Computed values

SiH2Br* → SiH2* + Br* on Mo(321)
functional: r2SCAN+rVV10//rev-vdW-DF2
remark: the same calculation in rev-vdW-DF2 missed its lab check
Ea from the adsorbed reactant: 0.12 eV